First-principles data

According to transition-state theory on ωB97M-V//r²SCAN+rVV10, MoO2Cl2 adsorbed on a full inhibitor layer of phenylphosphonic acid (bound by PhPO3H2 + OH* → PC6H6O3* + H2O; 3.4 per nm²) on amorphous SiO2 with 4.1 OH/nm² (1.45 nm² cell) (remark: not checked against measurements; one patch of a glass that a learned potential made; the slab has a lower form; with estimated vibrations) has a Arrhenius activation energy of molecular desorption (400 °C) of 1.17 eV, a log10 of the rate constant of molecular desorption in s⁻¹ (250 °C) of 6.6, a log10 of the rate constant of molecular desorption in s⁻¹ (400 °C) of 9.2 and a log10 of the rate constant of molecular desorption in s⁻¹ (550 °C) of 10.8.
According to transition-state theory on r²SCAN+rVV10, bis(acetylacetonato)dicarbonylruthenium adsorbed on pristine Pt(111) (1.67 nm² cell) (remark: the adsorbed molecule has a nearly broken bond) has a Arrhenius activation energy of molecular desorption (250 °C) of 3.08 eV, a log10 of the prefactor of molecular desorption in s⁻¹ (250 °C) of 21.2, a log10 of the rate constant of molecular desorption in s⁻¹ (150 °C) of -15.5, a log10 of the rate constant of molecular desorption in s⁻¹ (250 °C) of -8.5, a log10 of the rate constant of molecular desorption in s⁻¹ (350 °C) of -3.7 and a log10 of the rate constant of molecular desorption in s⁻¹ (450 °C) of -0.3.
At the transition-state theory on HSE06-D3(BJ)//r²SCAN+rVV10 level, tetrakis(dimethylamido)hafnium adsorbed on a full inhibitor layer of butyltrihydroxysilane (bound by Si(nBu)(OH)3 + OH* → SiC4H11O3* + H2O; 4.2 per nm²), less one molecule per cell, on amorphous HfO2 with 6.7 OH/nm² (1.19 nm² cell) (remark: not checked against measurements; one patch of a glass that a learned potential made; the reference layer relaxed to a lower form; with estimated vibrations) shows a Arrhenius activation energy of molecular desorption (250 °C) of 0.86 eV, a log10 of the rate constant of molecular desorption in s⁻¹ (150 °C) of 8.8, a log10 of the rate constant of molecular desorption in s⁻¹ (250 °C) of 10.8 and a log10 of the rate constant of molecular desorption in s⁻¹ (350 °C) of 12.1.
According to transition-state theory on optB88-vdW//r²SCAN+rVV10, MoCl5 adsorbed on a full inhibitor layer of (3-aminopropyl)triethoxysilane (bound by APTES → SiC7H18NO2* + C2H5O*; 1.3 per nm²), less one molecule per cell, on pristine W(110) (1.48 nm² cell) (remark: not checked against measurements; its electronic state is in doubt; with estimated vibrations) has a Arrhenius activation energy of molecular desorption (400 °C) of 6.43 eV, a log10 of the rate constant of molecular desorption in s⁻¹ (250 °C) of -43.3, a log10 of the rate constant of molecular desorption in s⁻¹ (400 °C) of -29.4 and a log10 of the rate constant of molecular desorption in s⁻¹ (550 °C) of -20.7.
According to transition-state theory on rev-vdW-DF2//r²SCAN+rVV10, tetrakis(dimethylamido)hafnium adsorbed on pristine Ru(10-10) (0.92 nm² cell) (remark: this method missed its lab check on desorption; crowded by its periodic images; its electronic state is in doubt; r2SCAN+rVV10's magnetism here may be an artefact) has a Arrhenius activation energy of molecular desorption (250 °C) of 4.06 eV, a log10 of the rate constant of molecular desorption in s⁻¹ (150 °C) of -24.7, a log10 of the rate constant of molecular desorption in s⁻¹ (250 °C) of -15.4, a log10 of the rate constant of molecular desorption in s⁻¹ (350 °C) of -9.2 and a log10 of the rate constant of molecular desorption in s⁻¹ (450 °C) of -4.7.
According to transition-state theory on ωB97M-V//r²SCAN+rVV10, methoxo(methyl)bis(methylcyclopentadienyl)hafnium adsorbed on Si(100)-(2×1), with one NH2 and one H on each dimer, and every NH2 on the same side of the row (1.18 nm² cell) (remark: not checked against measurements; crowded by its periodic images) has a Arrhenius activation energy of molecular desorption (250 °C) of 0.81 eV, a log10 of the rate constant of molecular desorption in s⁻¹ (150 °C) of 9.7, a log10 of the rate constant of molecular desorption in s⁻¹ (250 °C) of 11.6 and a log10 of the rate constant of molecular desorption in s⁻¹ (350 °C) of 12.9.
At the transition-state theory on HSE06-D3(BJ)//r²SCAN+rVV10 level, MoO2Cl2 adsorbed on a full inhibitor layer of ethanol (bound by EtOH + OH* → C2H5O* + H2O; 3.4 per nm²) on model native oxide of Mo: a-MoO3, 4.1 OH nm⁻² (1.46 nm² cell) (remark: not checked against measurements; one patch of a glass that a learned potential made; with estimated vibrations) shows a Arrhenius activation energy of molecular desorption (400 °C) of 0.81 eV, a log10 of the rate constant of molecular desorption in s⁻¹ (250 °C) of 10.3, a log10 of the rate constant of molecular desorption in s⁻¹ (400 °C) of 12.1 and a log10 of the rate constant of molecular desorption in s⁻¹ (550 °C) of 13.1.
According to transition-state theory on optB88-vdW//r²SCAN+rVV10, bis(cyclopentadienyl)dimethylhafnium adsorbed on pristine Mo(110) (1.12 nm² cell) (remark: not checked against measurements; the adsorbed molecule has a nearly broken bond) has a Arrhenius activation energy of molecular desorption (250 °C) of 1.75 eV, a log10 of the rate constant of molecular desorption in s⁻¹ (150 °C) of -1.1, a log10 of the rate constant of molecular desorption in s⁻¹ (250 °C) of 2.9, a log10 of the rate constant of molecular desorption in s⁻¹ (350 °C) of 5.6 and a log10 of the rate constant of molecular desorption in s⁻¹ (450 °C) of 7.5.
At the transition-state theory on r²SCAN+rVV10 level, (cyclopentadienyl)tris(dimethylamido)hafnium adsorbed on wurtzite-structure (B4) CoO(0001) with 5.7 bridging OH per nm², standing in for the native oxide of cobalt (1.40 nm² cell) (remark: not checked against measurements; includes a rearrangement of the surface) shows a Arrhenius activation energy of molecular desorption (250 °C) of 1.76 eV, a log10 of the prefactor of molecular desorption in s⁻¹ (250 °C) of 23.4, a log10 of the rate constant of molecular desorption in s⁻¹ (150 °C) of 2.4, a log10 of the rate constant of molecular desorption in s⁻¹ (250 °C) of 6.4, a log10 of the rate constant of molecular desorption in s⁻¹ (350 °C) of 9.1 and a log10 of the rate constant of molecular desorption in s⁻¹ (450 °C) of 11.1.
At the transition-state theory on r²SCAN+rVV10 level, tricarbonyl(2,3-dimethylbutadiene)ruthenium adsorbed on TiN(111) surface with 1 ML of NH at the lattice positions of the next N layer (0.93 nm² cell) (remark: not checked against measurements) shows a Arrhenius activation energy of molecular desorption (250 °C) of 0.56 eV, a log10 of the prefactor of molecular desorption in s⁻¹ (250 °C) of 18.1, a log10 of the rate constant of molecular desorption in s⁻¹ (150 °C) of 11.3 and a log10 of the rate constant of molecular desorption in s⁻¹ (250 °C) of 12.6.
According to transition-state theory on ωB97M-V//r²SCAN+rVV10, bis(cyclopentadienyl)nickel adsorbed on amorphous Si3N4 with 4.3 NH2 and 4.3 NH per nm² (1.16 nm² cell) (remark: not checked against measurements; one patch of a glass that a learned potential made; the slab has a lower form) has a Arrhenius activation energy of molecular desorption (250 °C) of 0.67 eV, a log10 of the rate constant of molecular desorption in s⁻¹ (150 °C) of 8.3, a log10 of the rate constant of molecular desorption in s⁻¹ (250 °C) of 9.9, a log10 of the rate constant of molecular desorption in s⁻¹ (350 °C) of 10.9 and a log10 of the rate constant of molecular desorption in s⁻¹ (450 °C) of 11.6.
At the transition-state theory on HSE06-D3(BJ)//r²SCAN+rVV10 level, H2 adsorbed on a-Al2O3/O-Ru(C6H6)(chd·H)* with 7.2 OH nm⁻², formed via O-H* + Ru(C6H6)(chd) → O-Ru(C6H6)(chd·H)* (1.11 nm² cell) (remark: not checked against measurements; one patch of a glass that a learned potential made; the slab has a lower form) shows a Arrhenius activation energy of molecular desorption (250 °C) of 0.05 eV, a log10 of the rate constant of molecular desorption in s⁻¹ (150 °C) of 12.5, a log10 of the rate constant of molecular desorption in s⁻¹ (250 °C) of 12.7, a log10 of the rate constant of molecular desorption in s⁻¹ (350 °C) of 12.7 and a log10 of the rate constant of molecular desorption in s⁻¹ (450 °C) of 12.7.
According to transition-state theory on optB88-vdW//r²SCAN+rVV10, MoO2Cl2 adsorbed on a full inhibitor layer of (dimethylamino)trimethylsilane (bound by SiMe3(NMe2) → SiC5H14N* + ½ H2; 1.9 per nm²) on clean distorted cubic-phase TaN(100) (1.54 nm² cell) (remark: not checked against measurements; its electronic state is in doubt; the ideal slab's distortion is peculiar to this cell; with estimated vibrations) has a Arrhenius activation energy of molecular desorption (400 °C) of 5.26 eV, a log10 of the rate constant of molecular desorption in s⁻¹ (250 °C) of -30.9, a log10 of the rate constant of molecular desorption in s⁻¹ (400 °C) of -19.6 and a log10 of the rate constant of molecular desorption in s⁻¹ (550 °C) of -12.4.